Simulation summary

1. CH2CHCHO on Cu(111): rev-vdW-DF2 minimum bond length from adsorbed-species carbon to surface copper 2.06 Å, minimum bond length from adsorbed-species oxygen to surface copper 2.11 Å, r_max(C–H), adsorbate-internal bonds 1.10 Å, maximum C-C bond length within the adsorbate 1.44 Å, r(C–O) within the adsorbate 1.33 Å